Simulation summary

orthorhombic Co5NiGa6 [Cmmm] by r²SCAN -> plasma frequency 4.54 eV, rms Fermi velocity 6.20 ×10⁵ m/s, resistivity times mean free path 15.5 ×10⁻¹⁶ Ω m², lowest plasma frequency 2.99 eV, highest plasma frequency 5.35 eV, resistivity times mean free path along best axis 10.8 ×10⁻¹⁶ Ω m²
Sc3ZnAl3Si2 [P-62m] by r²SCAN -> volume 17 Å³/atom
monoclinic Na3Sc2InSe6 [C2/m] by r²SCAN -> energy above hull 16 meV/atom, cohesive energy 3.95 eV/atom, density 4.42 g/cm³
monoclinic C7H7N5S [C2/c] by r2SCAN+rVV10 -> electron density of states mass 6.7 m_e, effective density of conduction states at 300 K 4.3e+20 per cm³, distance to the next conduction band 0.00 eV, hole mass 7.1 m_e, hole density of states mass 6.8 m_e, effective density of valence states at 300 K 4.5e+20 per cm³
tetragonal RuPtAl2 [P4/mmm], Mössbauer hyperfine parameters of 99Ru by r²SCAN -> isomer shift against Ru metal (Ru) -0.53 mm/s, quadrupole coupling (Ru) 0.07 mm/s, field gradient Vzz (Ru) 0.90 ×10²¹ V/m², field gradient's asymmetry (Ru) 0.00
tetragonal Sr5Si3 [I4/mcm] by r²SCAN -> resistivity times mean free path along worst axis 508 ×10⁻¹⁶ Ω m²
hexagonal TiMnSn [P63/mmc] by r²SCAN -> magnetic moment 0.7 μB/atom
orthorhombic Y2PdGe3 [Fmmm] by r²SCAN -> electrons per atom (filled shells, Y 4d) 2.0, band centre from the Fermi level (filled shells, Y 4d) -2.61 eV, electrons per atom (filled shells, Pd 4d) 9.3, band centre from the Fermi level (filled shells, Pd 4d) -3.87 eV, electrons per atom (filled shells, Ge 4s) 1.3, band centre from the Fermi level (filled shells, Ge 4s) -9.49 eV
rhombohedral CuTi4S8 [R-3m] by r²SCAN -> reflectance (450 nm) 31 %, reflectance (550 nm) 38 %, reflectance (633 nm) 38 %, reflectance (650 nm) 39 %
monoclinic BaMgMoF7 [P21/c] by r2SCAN+U -> energy above hull 0.0 meV/atom, density 4.71 g/cm³
monoclinic Ti4Au2In5 [P2/m] by r²SCAN -> resistivity times mean free path along worst axis 59.9 ×10⁻¹⁶ Ω m²
tetragonal MgZr2Ga9 [P4/mmm] by r²SCAN -> interband ε2 (0.5 eV) 133, interband ε2 (0.75 eV) 57, interband ε2 (1 eV) 44, interband ε2 (1.25 eV) 39, interband ε2 (1.5 eV) 34, interband ε2 (2 eV) 30
trigonal BaNiIrO6 [P312] by r2SCAN+U shifted to the HSE06 gap -> refractive index at long wavelengths 2.58, electronic permittivity 6.64, refractive index at 589 nm 2.69, birefringence at long wavelengths 0.318, birefringence at 589 nm 0.182, onset of direct absorption at 1 per μm 1.80 eV
cubic Cs2LiAmI6 [Fm-3m] by r2SCAN+rVV10 -> mean Bader basin volume (Cs) 43.1 Å³, mean Bader basin volume (Li) 4.1 Å³, mean Bader basin volume (Am) 21.7 Å³, mean Bader basin volume (I) 52.5 Å³
hexagonal Nb4AuGeC2 [P-6m2] by r²SCAN -> electrons per atom (filled shells, Ge 4p) 2.7, band centre from the Fermi level (filled shells, Ge 4p) -3.30 eV, electrons per atom (filled shells, C 2p) 3.2, band centre from the Fermi level (filled shells, C 2p) -4.66 eV
Heusler Fe2VSn by r²SCAN -> reflectance (450 nm) 54 %, reflectance (550 nm) 54 %, reflectance (633 nm) 54 %, reflectance (650 nm) 54 %
trigonal Co2Ni [P-3m1] by r²SCAN -> shear modulus 107 GPa, Young's modulus 276 GPa, Poisson ratio 0.30, density 9.20 g/cm³, hydrostatic bulk modulus 225 GPa, universal anisotropy index 1.1
VW2Mo2 [R-3m] by r²SCAN -> states at the Fermi level 0.44 per eV per atom
cubic Y4Rh7Ga6 [Im-3m] by r²SCAN -> shear modulus 56.1 GPa, Young's modulus 147 GPa, Poisson ratio 0.31, density 8.45 g/cm³, hydrostatic bulk modulus 129 GPa, universal anisotropy index 0.33
rhombohedral Sc3IrZn8 [R3m] by r²SCAN -> volume 15 Å³/atom
orthorhombic Ni6Cu5Ge [Immm] by r²SCAN -> electrons per atom (filled shells, Ge 4p) 3.2, band centre from the Fermi level (filled shells, Ge 4p) -4.82 eV
rhombohedral ScHf2Ru4Al [R-3m] by r²SCAN -> mean Bader basin volume (Sc) 9.6 Å³, mean Bader basin volume (Hf) 12.6 Å³, mean Bader basin volume (Ru) 21.1 Å³, mean Bader basin volume (Al) 7.2 Å³
monoclinic PdPt2Ga2 [C2/m] by r²SCAN -> plasma frequency 6.48 eV, rms Fermi velocity 10.2 ×10⁵ m/s, resistivity times mean free path 12.3 ×10⁻¹⁶ Ω m², lowest plasma frequency 5.10 eV, highest plasma frequency 8.00 eV, resistivity times mean free path along best axis 8.12 ×10⁻¹⁶ Ω m²
orthorhombic KHfON [Pca21] by r²SCAN -> mean Bader basin volume (K) 21.1 Å³, mean Bader basin volume (Hf) 13.1 Å³, mean Bader basin volume (O) 21.6 Å³, mean Bader basin volume (N) 19.1 Å³